First-principles data

LDA run on Ge2SeS [Pm] (remark: doubtful: it includes the strain energy of another functional's geometry) finished: energy of mixing from GeSe and GeS in the R3m structure = 9.417 meV/atom